Simulation summary

compound & system & theory & remark & quadrupole coupling C_Q of ¹⁷O [MHz] \\
\hline
amorphous InGaZnO$_4$ generated with a cooling rate of 270 K/ps & O atom (bonded to 2 In and 1 Ga; 3.05 Å from the defect) at interstitial H (charge -1; as a hydroxyl; nearest metals In at 2.7 Å, In at 2.8 Å, Ga at 3.2 Å, In at 3.5 Å and Zn at 3.5 Å) & HSE06 on r2SCAN geometries & such values missed their lab check; a learned potential made the glass; it may ionize in a larger cell; metals trap two of the electrons, and in HSE06 such forms are almost never as stable as charge +1 & 5.59 \\